First-principles data

r2SCAN+rVV10 predicts that FePd2O6 (P-31m) has a conduction-band effective mass of 1.40 m₀.
r²SCAN gives K4Pa3TaN8 (R-3m) a conduction-band effective mass of 4.00 m₀.
r²SCAN gives KNd(SO4)2 (P2_1/c) a conduction-band effective mass of 15.00 m₀.
r2SCAN+rVV10 gives Sr3AlP3 (Cmce) a conduction-band effective mass of 0.64 m₀.